Calculations on a (11-20)-oriented surface of Bi1 C1 Hf2 (P6₃/mmc) (film 8.5 angstroms in thickness) with r2SCAN+SOC (remark: doubtful) yield a density of electronic states g(E) within roughly 0.2 eV on either side of the Fermi level of 0.442 states/eV per atom.
Calculations on a neutral vacant ruthenium site (14-fold site) in Al3 Co1 Ni2 Ru2 (R3m) (32-atom supercell, referenced to the pure elements) with GGA-PBEsol yield a defect formation energy of 0.93 eV.
Calculations on Pd3Cu2Au3 (Amm2) with PET-OMAD-S (machine-learned potential) yield an atomic volume of 14.7 Å^3/atom.
Calculations on a (101)-oriented surface of vanadium dioxide(R) (film 9.5 angstroms in thickness) with GGA-PBEsol yield a net spin moment of 0.33 μB/atom.
Calculations on a freestanding sheet of Ge1 S1 Se7 Sn3 (Cm) (2-layer stack) with rVV10 yield a cleaving energy of 0.41 J/m^2.
Calculations on Pd8Zn2As (Immm) with HSE yield a density of electronic states g(E) within roughly 0.4 eV on either side of the Fermi level of 0.259 states/eV per atom.
With r²SCAN, we obtain for Br2 Ca1 Cl1 In1 (Cmcm) a calculated maximum bandgap in the neighbourhood of the Fermi energy of 3.456 eV and a calculated gap between the highest occupied and lowest unoccupied levels of 3.456 eV.
With r²SCAN, we obtain for IrCo2Ni2Al5 (P4mm) a density of electronic states g(E) within roughly 0.2 eV on either side of the Fermi level of 0.301 states/eV per atom, a near-E_F spin polarization of 22.75 % and a maximum spin magnetic moment on a single atom of 0.829 μB.